Formula, Space group, Case, Theory, Remark, Result
a-Ga-Zn-O (cation ratio Ga:Zn = 1:1), -, "O atom (bonded to 1 Ga and 3 Zn; 2.52 Å from the defect) at an O vacancy holding one H (charge +1; as H on metal; the missing O was bonded to 2 Ga and 2 Zn; nearest metals Ga at 1.8 Å, Ga at 2.1 Å, Zn at 2.4 Å, Zn at 2.4 Å and Zn at 3.5 Å)", DFT-r2SCAN, such values missed their lab check; a learned potential made the glass, quadrupole coupling C_Q of ¹⁷O -3.56 MHz; field-gradient asymmetry η 0.71
a-In-Zn-O (cation ratio In:Zn = 5:1), -, "mean spectrum of 8 random O atoms, defect-free, quenched sample 6, 1 eV broadening, energy scale calibrated to ZnO's measured peak", r2SCAN with half a core hole, not checked against measurements; a learned potential made the glass, peak cross-section of the O K-edge absorption (1st of 2 peaks) 1.12 Mb; peak cross-section of the O K-edge absorption (2nd of 2 peaks) 0.87 Mb
amorphous In2O3, -, "In atom (bonded to 6 O at 2.18 to 2.29 Å), defect-free, quenched sample 5", r2SCAN with semicore states, "such values missed their lab check, which had only other elements; a learned potential made the glass", quadrupole coupling C_Q of ¹¹⁵In 189 MHz
gas-phase ligand exchange Ir(acac)(cod) + BCl3 → Ir(cod)Cl + BCl2OC(CH3)(CHC(CH3)(O)), -, "acac: acetylacetonate, cod: 1,5-cyclooctadiene", transition-state theory with Eckart tunneling on PBE0-D3(BJ)//ωB97X-D3(BJ), "not checked against measurements; overstated, as the saddle lies below the reactants", "log10 of the rate constant in cm³ molecule⁻¹ s⁻¹ (100 °C, high-pressure limit) -15.8; log10 of the rate constant in cm³ molecule⁻¹ s⁻¹ (200 °C, high-pressure limit) -15.7; log10 of the rate constant in cm³ molecule⁻¹ s⁻¹ (300 °C, high-pressure limit) -15.6; log10 of the rate constant in cm³ molecule⁻¹ s⁻¹ (400 °C, high-pressure limit) -15.5"
dissociation of adsorbed C2H4 into adsorbed CH2CH and H on Ir(100), -, -, optB88-vdW//rev-vdW-DF2, not checked against measurements, reaction energy (each species adsorbed separately) -0.24 eV
the aqueous cleavage of the Zr-O bond of Zr(OH)F2-OZr(OH)3 (a cluster model of ZrO2) by HF, -, "3 further explicit waters, etchant at 1 mol/L, a path on which the metal first binds the new group", LC-ωPBE-D3(BJ)/SMD//B3LYP-D4, "this method missed its lab check; the metal has fewer neighbors than in many solids, so may react far more easily than its film; the metal may hold too few waters; ωB97M-V's barriers on metals are below measured ones; forms with a further bridge, which can be much lower, were left out", "Gibbs energy barrier at 25 °C (largest rise from the reactants or any minimum reached first) 55.1 kJ/mol; log10 of the Eyring rate per bond in s⁻¹ (25 °C, 1 mol/L of etchant) 3.1"
Si(001)-(2×1):H at +1.5% in-plane strain, -, "neutral Sb atom on Si's site, 2.44 nm² cell", r2SCAN+rVV10, "this method missed its lab check; a state is metallic, and so sensitive to the k-mesh", segregation energy from the ninth atomic layer to the top atomic layer (negative if favourable) 0.28 eV; segregation energy from the ninth atomic layer to the second atomic layer (negative if favourable) -0.11 eV; segregation energy from the ninth atomic layer to the third atomic layer (between the dimer rows) (negative if favourable) -0.13 eV; segregation energy from the ninth atomic layer to the third atomic layer (under a dimer row) (negative if favourable) 0.06 eV; segregation energy from the ninth atomic layer to the fourth atomic layer (between the dimer rows) (negative if favourable) -0.11 eV; segregation energy from the ninth atomic layer to the fourth atomic layer (under a dimer row) (negative if favourable) 0.10 eV
amorphous 2:1:1 indium-gallium-zinc oxide, -, "O atom (neighbours Zn at 2.01 Å (which has 4 O), In at 2.15 Å (6 O), In at 2.16 Å (6 O), In at 2.18 Å (5 O); 2.27 Å from the defect) at an O vacancy holding one H (charge +1; as H on metal; the missing O was bonded to 3 In and 1 Zn; nearest metals In at 2.0 Å, Zn at 2.0 Å, In at 2.3 Å, In at 2.4 Å and Ga at 3.2 Å)", HSE06 on r2SCAN geometries, such values missed their lab check; a learned potential made the glass, quadrupole coupling C_Q of ¹⁷O -2.75 MHz; field-gradient asymmetry η 0.16
H elimination from adsorbed SiH3Cl to adsorbed SiH2Cl on Si-terminated PtSi(011) (lattice axes b < a < c) carrying 6.3 Cl/nm², -, 1.58 nm² cell, RPBE//rev-vdW-DF2, -, energy of the transition state relative to the gas-phase reactant 1.60 eV
oxygen-vacancy–hydrogen complex near the interface of amorphous-HfO2-capped monolayer MoS2, -, 1.1 Å into the amorphous HfO2 from interface 1, HSE06+D3(BJ), one site in one model; one charge is only metastable; the passivant doesn't stay bonded at the defect; includes a wider rearrangement of the stack; this method missed its lab check, transition level above valence band of monolayer MoS2 (+3/+2) 6.35 eV; transition level above valence band of monolayer MoS2 (+3/+1) 2.37 eV; transition level above valence band of monolayer MoS2 (+2/+1) -1.61 eV
wurtzite gallium mononitride, P6_3mc, "defect pair of gallium-site boron and gallium-site iron, net spin 5 μB at charge 0 and 4 μB at charge -1", DFT-HSE06, "such barriers missed their lab check, and real ones can be far lower", classical capture barrier from the configuration-coordinate curves (electron capture at charge 0) 0.01 eV; Marcus capture barrier (electron capture at charge 0) 0.00 eV; classical capture barrier from the configuration-coordinate curves (hole capture at charge -1) 1.91 eV; Marcus capture barrier (hole capture at charge -1) 1.83 eV
2H-aluminium nitride, -, "aluminum-site cerium, neutral, 1 unpaired electron", DFT-HSE06, -, on-site force constant of Ce (softest direction) 21.2 eV/Å²; on-site force constant of Ce (intermediate direction) 22.1 eV/Å²; on-site force constant of Ce (stiffest direction) 22.1 eV/Å²
Sn-O scission by H3PO4(aq) in Sn(CH3)2(OH)-OSn(OH)2CH3 (Sn-oxo resist cluster model), -, "3 further explicit waters, etchant at 1 mol/L, a path on which the metal first binds the new group", r2SCAN-D4/SMD//B3LYP-D4, "this method missed its lab check; the change with temperature is unreliable; rough, as its top isn't a saddle; the metal has fewer neighbors than in many solids, so may react far more easily than its film; the metal may hold too few waters; ωB97M-V's barriers on metals are below measured ones; forms with a further bridge, which can be much lower, were left out", "log10 of the Eyring rate per bond in s⁻¹ (80 °C, 1 mol/L of etchant) 8.7; log10 of the Eyring rate per bond in s⁻¹ (160 °C, 1 mol/L of etchant) 9.4"
(101) surface of α-cristobalite SiO2 with 4.9 Q³ silanols per nm², -, "reaction O-BBr2* + H2O → O-BBr(OH)* + HBr (co-reactant's ligand exchange; following O-H* + BBr3 → O-BBr2* + HBr; the grafted B is bonded to one O of the surface), 1.63 nm² cell", r2SCAN+rVV10, -, "B-O distance at the transition state (a bond that the reaction forms) 1.42 Å; H-O distance at the transition state (a bond that the reaction forms) 1.08 Å; H-Br distance at the transition state (a bond that the reaction forms) 1.96 Å; O-H distance at the transition state (a bond that the reaction breaks, shorter of two) 1.06 Å; O-H distance at the transition state (a bond that the reaction breaks, longer of two) 1.38 Å; B-Br distance at the transition state (a bond that the reaction breaks) 2.54 Å"
"SiH3SiH2SiH2 adsorbed on the CH2CHCH2-precovered (1.7 nm⁻²), Ni/Si-terminated NiSi(111) surface", -, 1.16 nm² cell, RPBE//rev-vdW-DF2, the same calculation in rev-vdW-DF2 missed its lab check on clean surfaces, formation energy (against SiH4(g) and H2(g)) -0.08 eV; change in adsorption energy from the clean surface (positive if weaker) 0.04 eV
amorphous 1:4:1 indium-gallium-zinc oxide, -, "O atom (of a hydroxyl; neighbours Ga at 1.98 Å (which has 5 O), In at 2.29 Å (6 O); H at 0.966 Å; 0.97 Å from the defect) at interstitial H (charge -1; as a hydroxyl; nearest metals Ga at 2.4 Å, Ga at 2.4 Å, Ga at 2.5 Å, In at 2.6 Å and Ga at 2.8 Å)", LAK on r2SCAN geometries, "such values missed their lab check; a learned potential made the glass; metals trap two of the electrons, and in HSE06 such forms are almost never as stable as charge +1; includes a lasting rearrangement of the glass", quadrupole coupling C_Q of ¹⁷O -7.09 MHz; field-gradient asymmetry η 0.50
"Ru(0001) with 0.25 ML of O in hcp hollows, (2×2)", -, "band of the C-H stretch of CH bonded to two C and Ru (8 modes per cell) at the reacting site after the step RuCp2 → C10H9Ru* + H* (RuCp2 dissociates at a C-H bond of a ring), 1.0 nm² cell", r2SCAN+rVV10, such values missed their lab check in r2SCAN+rVV10; the product may have lower forms, harmonic wavenumber of the band's lowest mode 3184 cm-1; harmonic wavenumber of the band's highest mode 3233 cm-1
a-In-Zn-O (cation ratio In:Zn = 1:2), -, "In atom (bonded to 5 O; to 6 O without the defect; 3.31 Å from the defect) at an O vacancy (charge +2; the missing O was bonded to 4 Zn; nearest metals Zn at 2.0 Å, Zn at 2.4 Å, Zn at 2.8 Å, Zn at 2.8 Å and Zn at 3.1 Å)", HSE06 on r2SCAN geometries, "such values missed their lab check, which had only other elements; a learned potential made the glass; includes a lasting rearrangement of the glass; the sign means little, as η is near 1", quadrupole coupling C_Q of ¹¹⁵In 251 MHz
single O atom adsorbed on monolayer 1T-HfS2, -, -, rev-vdW-DF2, "not checked against measurements; the adatom is metastable, as it's lower once it enters or rearranges the surface", adsorption energy from the free atom (negative if bound) -4.093 eV
dissociation of adsorbed Si2Cl6 into 2 adsorbed SiCl3 on the Si-terminated TaSi2(10-12) surface precovered with 5.2 I per nm², -, 1.53 nm² cell, harmonic transition-state theory on RPBE//rev-vdW-DF2, "only an estimate, as no saddle converged; may be too fast, as any rise to the separated fragments isn't counted; the reactant is unbound in this method, so this means little", log10 of the forward rate constant in s⁻¹ (200 °C) -8.5; log10 of the forward rate constant in s⁻¹ (300 °C) -4.5; log10 of the forward rate constant in s⁻¹ (400 °C) -1.7
titanium(III) nitride (TiN), Fm-3m, "(100) cleavage with Hf replacing Ti atoms at the fracture plane, 2.79 Hf per nm² or 1 per 4 primitive cells of the plane, neutral cell, cut between atomic planes 2.12 Å apart, with Ti and N outermost on both sides", DFT-r2SCAN, -, rigid separation energy (at a rigid opening of 0.25 Å) 0.454 J/m²; rigid separation energy (at a rigid opening of 0.38 Å) 0.840 J/m²; rigid separation energy (at a rigid opening of 0.45 Å) 1.052 J/m²; rigid separation energy (at a rigid opening of 0.65 Å) 1.615 J/m²; rigid separation energy (at a rigid opening of 0.9 Å) 2.175 J/m²; rigid separation energy (at a rigid opening of 1.4 Å) 2.798 J/m²
hafnium(IV) oxide (HfO2), Pca2_1, "defect pair of hafnium-site scandium and hafnium-site tantalum, charge +1, spin 1/2, about C1 symmetry, nucleus: O with 3 Hf at 2.04 to 2.15 Å, 2.75 Å from the atom with the most spin", DFT-HSE06, the electron may be partly the host's own, isotropic ¹⁷O hyperfine coupling a -5.08 MHz; axial ¹⁷O hyperfine coupling b (A∥ = a + 2b) -4.64 MHz; quadrupole coupling eQVzz/h of ¹⁷O 2.34 MHz; field-gradient asymmetry η 0.68; net spin on the atom (in its Voronoi cell) 0.024 electrons; net s spin on the atom (in its PAW sphere) 0.001 electrons
rutile SnO2, P42/mnm, "Ga on Sn's site next to Ta on Sn's site, charge +1, spin 1/2, about Cs symmetry, nucleus: Sn with 6 O at 2.05 to 2.09 Å, 4.86 Å from the atom with the most spin, mean of 2 alike", DD-PBE0 on HSE06 geometries, the isotropic part lacks core polarization, isotropic ¹¹⁹Sn hyperfine coupling a 12.3 MHz; axial ¹¹⁹Sn hyperfine coupling b (A∥ = a + 2b) -0.63 MHz
"short-circuited metal-insulator-metal stack of Pt(110), tetragonal P42/nmc ZrO2(100) and Pt(110)", -, "8 cation planes thick, clamped to the polar phase's lattice, pseudocubic indices, fourfold axis in the plane along the polar phase's long axis, fcc Pt strained to fit the film, abrupt single-domain model", r2SCAN+rVV10, not checked against measurements; the electrode is strained by up to 5.3%; an electrode reconstructed, out-of-plane electric field in the film (magnitude) 0.3 MV/cm
4H-carborundum, P6_3mc, "defect pair of carbon-site boron and silicon-site vanadium, 4H polytype, charge -1, spin 1/2, on the quasi-cubic site of C and the quasi-cubic site of Si, about Cs symmetry, nucleus: Si with 4 C at 1.86 to 1.90 Å, 3.0 Å from the atom with the most spin, mean of 2 alike", r2SCAN on HSE06 geometries, a mean over unlike nuclei or directions; sensitive to the k-mesh, net spin on the atom (in its Voronoi cell) 0.008 electrons
WF6 adsorbed on Si-terminated tetragonal WSi2(112) precovered with 7.2 H per nm², -, 1.24 nm² cell, rev-vdW-DF2, "the layer rearranges into a higher form than its reference, and a lower one may exist", shortest bond from adsorbate F to surface Si 1.72 Å; longest W-F bond length within the adsorbate 2.28 Å
"Ge(110), with one H on each top Ge atom", -, "etch step (*Ge)(*GeH)2Ge(OH) + H2O(g) + H2O(g) → (*Ge)(*GeH)Ge(OH)2 + *GeH2 + H2O(g) (H2O breaking the Ge-Ge chain bond, with a second H2O as the proton's relay), 1.36 nm² cell", r2SCAN+rVV10, -, "Ge-O distance at the transition state (a bond that the reaction forms) 1.89 Å; O-H distance at the transition state (a bond that the reaction forms) 1.10 Å; Ge-H distance at the transition state (a bond that the reaction forms) 1.92 Å; O-H distance at the transition state (a bond that the reaction breaks, shorter of two) 1.15 Å; O-H distance at the transition state (a bond that the reaction breaks, longer of two) 1.35 Å; Ge-Ge distance at the transition state (a bond that the reaction breaks) 3.50 Å"
gas-phase dissociation GaMe3(py)⁻ → GaMe3⁻ + pyridine, -, py: pyridine, ωB97M-V//ωB97X-D3(BJ), not checked against measurements, dissociation energy at 0 K 1.53 eV
"acidic Si–O hydrolysis (cluster: SiF3-OSiH3, model for: SiO2, etchant: aq. H3O⁺)", -, "1 further explicit water, etchant at 1 mol/L, associative path", ωB97M-V/SMD//B3LYP-D4, this method missed its lab check; with so few waters the barrier may be far off, gas-phase electronic part of the Gibbs energy barrier at 25 °C 23.5 kJ/mol; continuum solvation part of the Gibbs energy barrier at 25 °C 13.5 kJ/mol; zero-point part of the Gibbs energy barrier at 25 °C 17.6 kJ/mol; thermal enthalpy part of the Gibbs energy barrier at 25 °C -4.9 kJ/mol; entropic (-TΔS) part of the Gibbs energy barrier at 25 °C 55.9 kJ/mol
S substituting for Co at the coincidence interface of Si-terminated CoSi2(111) with bcc Ta(110), -, "one solute atom per 1.22 nm², matched at 5:8 surface cells, rotated by 24.7°, Ta strained by 0.5% and -1.5%", DFT-r2SCAN, "not checked against measurements; an idealized interface, with no sites tried inside the Ta; the solute relaxes over 1 Å off that site", segregation energy from a substitutional site in bulk CoSi2 (negative if bound) (most stable site) -0.19 eV
Pt(111) (clean surface), -, "O atom (bonded to O, and to 2 Pt of the surface) of intact adsorbed O2, coverage 0.94 per nm²", PBEsol ΔSCF on r2SCAN+rVV10 geometries, not checked against measurements, "core-level O 1s binding-energy shift (relative to O bonded to 2 H in gaseous H2O, after adding the adsorbate-free surface's work function) -2.41 eV"
Ru in place of one Si atom 2.1 Å below the Sc-terminated ScSi(010) surface, -, axes c < a < b, rev-vdW-DF2, "this method missed its lab check on pure metals; run without spin, though it may be magnetic; reference state: run without spin, though it may be magnetic", "segregation energy (from the like site 5.4 Å deep, negative if this site is favored) -0.18 eV"